rev-vdW-DF2 gives B2 LaAs a density of states within about 0.2 eV of the Fermi energy of 0.491 states/eV per atom and an avg. Fermi velocity vF of 3.439 10⁵ m/s.

OFR2 predicts that LaPtGe2Si in I4mm has a density of states within about 0.2 eV of the Fermi energy of 0.268 states/eV per atom.

HSE06 predicts that Pb5CoGd in P4/mmm, #123 ((001) in-plane biaxial strain of +1%) has a density of states within about 0.2 eV of the Fermi energy of 0.475 states/eV per atom, an electron spin polarization in an energy window around EF of -10.01 %, a max. atomic spin moment ms of 7.203 μ_B, a strain energy of 1.215 meV per atom and an average of the two in-plane principal stresses (tension taken as positive) of 0.451 GPa.

AM05 gives Sc2InN in R-3m (+1% uniaxial strain along [0001]) a density of states within about 0.2 eV of the Fermi energy of 0.529 states/eV per atom and an avg. Fermi velocity vF of 4.429 10⁵ m/s.

LDA gives CrTiHf2N4 in Pmm2, #25 (+1.6% (100) biaxial strain, out-of-plane dimension fixed) a density of states within about 0.2 eV of the Fermi energy of 0.403 states/eV per atom, an electron spin polarization in an energy window around EF of -0.49 % and a max. atomic spin moment ms of 1.876 μ_B.

OFR2 gives Ru3WNbV in P4mm, #99 ((001) in-plane biaxial strain of +0.8%) a density of states within about 0.2 eV of the Fermi energy of 0.911 states/eV per atom.

r²SCAN gives BaCuSn2 in Cmcm a density of states within about 0.2 eV of the Fermi energy of 0.403 states/eV per atom, a VRH shear modulus G of 30.39 GPa, a modulus of elasticity (Hill average) of 76.01 GPa, a Poisson's ratio from the Hill-averaged bulk and shear moduli of 0.251, a polycrystalline longitudinal sound velocity of 3.706 km s⁻¹ and a polycrystalline shear wave velocity of 2.138 km s⁻¹.

LDA predicts that NiCo2ZrSi5 in P3m1, #156 has a density of states within about 0.2 eV of the Fermi energy of 0.414 states/eV per atom.

PBEsol predicts that Ti2S in P63/mmc, #194 has a density of states within about 0.2 eV of the Fermi energy of 0.702 states/eV per atom, a VRH shear modulus G of 74.32 GPa, a modulus of elasticity (Hill average) of 188.6 GPa, a C11 of 197.2 GPa, a C12 of 87.15 GPa and a C13 of 96.72 GPa.

OFR2 gives InPt4Ce in F-43m, #216 ((001) in-plane biaxial strain of +2%) a density of states within about 0.2 eV of the Fermi energy of 0.905 states/eV per atom.

MS-B86bl predicts that ordered Ga0.75Al0.25P0.25Sb0.75 in R3m, #160 ((0001) in-plane biaxial strain of +0.5%) has a density of states within about 0.2 eV of the Fermi energy of 0.036 states/eV per atom.

PBEsol gives Mn4NbV3 in Pmmm, #47 a density of states within about 0.2 eV of the Fermi energy of 0.385 states/eV per atom.

BLYP predicts that AlAg3S4 in I-42m, #121 has a density of states within about 0.2 eV of the Fermi energy of 0.756 states/eV per atom.

WC gives CdMnAu2 in Fm-3m a density of states within about 0.2 eV of the Fermi energy of 0.451 states/eV per atom, an avg. Fermi velocity vF of 8.063 10⁵ m/s, an electron spin polarization in an energy window around EF of -35.10 % and a max. atomic spin moment ms of 3.803 μ_B.

PBEsol gives Sn2Rh in I4/mcm, #140 ((110) in-plane biaxial strain of -2%) a density of states within about 0.2 eV of the Fermi energy of 0.377 states/eV per atom, a strain energy of 12.36 meV per atom and an average of the two in-plane principal stresses (tension taken as positive) of -5.115 GPa.

MS1 gives Hf6CrSn2 in P-62m (+3.6% biaxial strain in the (10-10) plane) a density of states within about 0.2 eV of the Fermi energy of 0.759 states/eV per atom, a strain energy of 17.30 meV per atom and an average of the two in-plane principal stresses (tension taken as positive) of 4.402 GPa.